gaseous MnBr(CO)3 (name: bromotricarbonylmanganese) was studied in ωB97M-V//ωB97X-D3(BJ), where its Mn 3d character of the orbital vacated on vertical ionization equals 79 %, its O 2p character of the orbital vacated on vertical ionization equals 10 %, its C 2p character of the orbital vacated on vertical ionization equals 6 % and its r.m.s. radius of the orbital that loses an electron on vertical ionisation equals 1.4 Å.
Within ωB97X-D3(BJ), the transition state of the gas-phase ligand exchange Pt(acac)2 + Zn(C2H5)2 → Pt(C2H5)(acac) + Zn(C2H5)(acac) (singlet path; acac: acetylacetonate) is found to have an imaginary frequency magnitude of 203 1/cm and a sum of Hirshfeld atomic charges Σq over the fragment from reactant 1 of 0.11 e.